DFT results

CCl3F3Si (C2/m) was studied in rVV10, where its CBM effective mass equals 1.98 m₀. Within r2SCAN, Hf$_{2}$Zr$_{2}$Al$_{3}$ (P6/mmm) (+1% biaxial strain parallel to (0001)) is found to have a near-Fermi-level density of states (DOS, window half-width ≈ 0.2 eV) of 0.448 states/eV per atom, a strain energy per atom of 2.952 meV atom⁻¹ and a mean in-plane stress σ$_{∥}$ (positive = tensile) of 2.469 GPa.